DFT results

Task: estimate the HSE06 on r2SCAN+rVV10 geometries result for Ca-Sn co-doped h-BN-like AlN (12.5% Ca, 12.5% Sn of cation sites), constrained to be planar (fully relaxed, single Al36Ca6Sn6N48 SQS) (remark: not checked against measurements).
Answer: E_VBM − E_VBM(wurtzite), aligned at the anions 0.37 eV and conduction band minimum relative to that of the wurtzite phase, anion-aligned 0.52 eV

Q: What does HSE06 on r2SCAN+rVV10 geometries give for zinc blende AlN with B on 8.33% of the cation sites and Y on 8.33% of the cation sites (stress-free, one quasi-random Al40B4Y4N48 cell) (remark: not checked against measurements)?
A: The E_VBM − E_VBM(wurtzite), aligned at the anions is -0.15 eV and the conduction band minimum relative to that of the wurtzite phase, anion-aligned is -0.90 eV.

Q: What does HSE06 on r2SCAN+rVV10 geometries give for rock salt AlN with Mg on 6.25% of the cation sites and W on 2.08% of the cation sites (stress-free, one quasi-random Al44Mg3WN48 cell) (remark: not checked against measurements)?
A: The E_VBM − E_VBM(wurtzite), aligned at the anions is 0.61 eV and the conduction band minimum relative to that of the wurtzite phase, anion-aligned is -0.02 eV.

Q: What does HSE06 on r2SCAN+rVV10 geometries give for magnesium and tantalum co-doped GaN, rocksalt phase, at 16.7% and 8.33% of the cation sites, respectively (fully relaxed, single Ga36Mg8Ta4N48 SQS) (remark: not checked against measurements)?
A: The E_VBM − E_VBM(wurtzite), aligned at the anions is -0.02 eV and the conduction band minimum relative to that of the wurtzite phase, anion-aligned is -0.14 eV.

Q: What does HSE06 on r2SCAN+rVV10 geometries give for boron and lutetium co-doped AlN, rocksalt phase, at 4.17% and 4.17% of the cation sites, respectively (fully relaxed, single Al44B2Lu2N48 SQS) (remark: not checked against measurements)?
A: The E_VBM − E_VBM(wurtzite), aligned at the anions is 0.95 eV and the conduction band minimum relative to that of the wurtzite phase, anion-aligned is 0.07 eV.

Q: What does HSE06 on r2SCAN+rVV10 geometries give for lithium and gallium co-doped ZnO, rocksalt phase, at 16.7% and 16.7% of the cation sites, respectively (fully relaxed, single Zn32Li8Ga8O48 SQS) (remark: not checked against measurements)?
A: The E_VBM − E_VBM(wurtzite), aligned at the anions is -0.34 eV and the conduction band minimum relative to that of the wurtzite phase, anion-aligned is 0.50 eV.

Q: What does HSE06 on r2SCAN+rVV10 geometries give for In-La codoped zincblende AlN with 12.5% and 12.5% of the cations replaced, respectively (fully relaxed, single Al36In6La6N48 SQS) (remark: not checked against measurements)?
A: The E_VBM − E_VBM(wurtzite), aligned at the anions is 0.04 eV and the conduction band minimum relative to that of the wurtzite phase, anion-aligned is -0.13 eV.

Q: What does HSE06 on r2SCAN+rVV10 geometries give for layered hexagonal (held flat) Zn0.67Mg0.33O with Ca on 4.17% of the cation sites (stress-free, one quasi-random Zn30Mg16Ca2O48 cell) (remark: not checked against measurements)?
A: The E_VBM − E_VBM(wurtzite), aligned at the anions is 0.33 eV and the conduction band minimum relative to that of the wurtzite phase, anion-aligned is 0.12 eV.